DFT results

| Compound | Case | Functional | Wiberg bond index (WBI) for the incipient Ga–F bond |
|---|---|---|---|
| second saddle point along the reaction coordinate for Ga–N cleavage by HF2⁻ in water (GaN modeled as a Ga(OH)2(H2O)-NHGa(OH)2(H2O) cluster) | 3 further explicit waters, etchant at 1 mol/L, a path on which the metal first binds the new group; at this point: Ga-F forms and 2 H transfers | ωB97M-V/SMD//B3LYP-D4 | 0.06 |